Simulation summary

Ni2Nb (space group No. 139) / HSE06 / density of states within about 0.4 eV of the Fermi energy 0.370 states/eV per atom
TiSbTe (space group No. 12), neutral point defect Sb_Ti, 30-atom cell / LDA / density of states within about 0.4 eV of the Fermi energy 0.411 states/eV per atom
Rh2CrSe4 (space group No. 2) / vdW-DF-C09 / density of states within about 0.4 eV of the Fermi energy 0.482 states/eV per atom / maximum atom-resolved spin moment 3.077 μB
WMo3Nb12 (space group No. 139) / PBEsol / density of states within about 0.4 eV of the Fermi energy 1.090 states/eV per atom / ΔE_mix vs. P4/mmm Nb3Mo and P4/mmm Nb3W -0.303 meV atom⁻¹
Sc3As2Te (space group P63/mmc), neutral Te-on-Sc antisite (next to 3 As and 3 Te), 48-atom cell / PBEsol / density of states within about 0.4 eV of the Fermi energy 0.324 states/eV per atom
MoTa3N4 (space group No. 10), point defect C_N (next to 1 Mo and 5 Ta), 1 in 16 / r2SCAN+SOC / density of states within about 0.4 eV of the Fermi energy 0.320 states/eV per atom
TiZr2S2Se4 (space group No. 156), neutral point defect V_Se (site 2 of 4), 36-atom cell / rVV10 / density of states within about 0.4 eV of the Fermi energy 0.461 states/eV per atom
SnIn3Pt2Ca2 (space group No. 8) / r²SCAN / density of states within about 0.4 eV of the Fermi energy 0.344 states/eV per atom
Zr5Te4 (space group No. 87), point defect Re_Zr (12-fold site), 1 in 15 / r2SCAN+rVV10 / density of states within about 0.4 eV of the Fermi energy 0.575 states/eV per atom
Zn2Au3Cu3Ba8 (space group No. 42) / r²SCAN / density of states within about 0.4 eV of the Fermi energy 0.750 states/eV per atom / ΔE_mix vs. Pmm2 Ba4Au3Zn and Pmm2 Ba4Cu3Zn 0.034 meV atom⁻¹
InAuTe4 (space group No. 2) / OFR2 / density of states within about 0.4 eV of the Fermi energy 0.409 states/eV per atom
LaPtGe2 (space group Cmcm) / PBEsol / density of states within about 0.4 eV of the Fermi energy 0.379 states/eV per atom / G_Hill 47.02 GPa / modulus of elasticity (Hill average) 123.2 GPa / Voigt-Reuss-Hill Poisson ratio ν_VRH 0.310 / v_L (polycrystal) 4.215 km s⁻¹ / shear sound speed (polycrystalline) 2.211 km s⁻¹
Ga6Fe6Hf (space group No. 71), neutral point defect Hf_Ga (site 1 of 3), 26-atom cell / PBEsol / density of states within about 0.4 eV of the Fermi energy 0.600 states/eV per atom / spin polarisation in the vicinity of the Fermi level -30.94 % / total magnetic moment per cell 19.36 μB / maximum atom-resolved spin moment 1.829 μB
Ti2ScBa3O9 (space group No. 164) / LDA / density of states within about 0.4 eV of the Fermi energy 0.566 states/eV per atom / maximum atom-resolved spin moment 0.000 μB
InWTi2 (space group No. 123), neutral point defect V_In, 32-atom cell / HSE06 / density of states within about 0.4 eV of the Fermi energy 0.494 states/eV per atom
K3Mn2O8 (space group R-3m), neutral K vacancy (6-fold site), 26-atom cell / BEEF-vdW / density of states within about 0.4 eV of the Fermi energy 0.417 states/eV per atom / spin polarisation in the vicinity of the Fermi level 37.48 % / total magnetic moment per cell 1 μB / maximum atom-resolved spin moment 0.375 μB
gold, point defect Zr_Au, 1 in 27 / r²SCAN / density of states within about 0.4 eV of the Fermi energy 0.373 states/eV per atom
Ba2Pt4Ga3Sb (space group C222), neutral Sb-on-Pt antisite (site 1 of 3), 30-atom cell / AM05 / density of states within about 0.4 eV of the Fermi energy 0.422 states/eV per atom
Ta2CN (space group No. 36), neutral point defect V_Ta, 32-atom cell / r2SCAN-L / density of states within about 0.4 eV of the Fermi energy 0.450 states/eV per atom
Co3Cr (space group No. 123), neutral point defect Co_Cr, 32-atom cell / r2SCAN+rVV10 (remark: doubtful) / density of states within about 0.4 eV of the Fermi energy 0.844 states/eV per atom / spin polarisation in the vicinity of the Fermi level -31.35 % / total magnetic moment per cell 45.7 μB / maximum atom-resolved spin moment 2.499 μB
SrCa2ZnN (space group Pmmm), K substituting for Sr, 1 in 6 / PBEsol / density of states within about 0.4 eV of the Fermi energy 0.689 states/eV per atom
Cu2Ni3Ca (space group No. 191) / HSE06 / density of states within about 0.4 eV of the Fermi energy 0.422 states/eV per atom
AuRuNb6 (space group No. 200), point defect Ag_Ru, 1 in 4 / r²SCAN / density of states within about 0.4 eV of the Fermi energy 0.876 states/eV per atom
Sn3Si5C6Ge2 (space group No. 160), point defect N_C (site 3 of 6), 5.56% N / r2SCAN+SOC (remark: doubtful: the cells may differ in a second way, such as a distortion that only some of them made, so their differences needn't come from the stated change) / density of states within about 0.4 eV of the Fermi energy 0.138 states/eV per atom
Ti4C3O (space group No. 166), neutral point defect N_i, 32-atom cell / r²SCAN / density of states within about 0.4 eV of the Fermi energy 0.314 states/eV per atom
Zr2NiAu3Al2 (space group P3m1) / HSE06 / density of states within about 0.4 eV of the Fermi energy 0.362 states/eV per atom
GaV3C (space group No. 63) / HSE06 / density of states within about 0.4 eV of the Fermi energy 0.418 states/eV per atom
Sc3Co2Si3 (space group Cmcm), Sb substituting for Si (next to 3 Co, 5 Sc and 1 Si), 1 in 18 / r2SCAN+SOC / density of states within about 0.4 eV of the Fermi energy 0.591 states/eV per atom
AlBaP2O8 (space group No. 164) / WC / density of states within about 0.4 eV of the Fermi energy 0.501 states/eV per atom
TlLi3 (space group No. 225), point defect Cd_Tl, 1 in 8 / PBEsol / density of states within about 0.4 eV of the Fermi energy 0.381 states/eV per atom
Rh2RuScB (space group No. 123), neutral point defect H_i, 30-atom cell / BEEF-vdW / density of states within about 0.4 eV of the Fermi energy 0.579 states/eV per atom
Cu2Au4Sr3 (space group No. 12) / PBEsol / density of states within about 0.4 eV of the Fermi energy 0.389 states/eV per atom